Computed values

compound; space group; expt.; method; result
MgZnCdO₃; #8; -; GGA-PBE; mixing energy relative to MgZn₂O₃ and MgCd₂O₃ in the Cm structure 6.983 meV per atom
wurtzite BP; -; BP (F-43m): band gap = 2.0 eV (298 K); HSE06@PBE; computed electronic band gap 1.7 eV